Calculated properties

crystal; space group; system; functional; calculated occupied-unoccupied gap [eV]
GaAl2B2N5; R3m, No. 160; C incorporated on the N sublattice (site 3 of 5), with 20% carbon; LAK; 0.000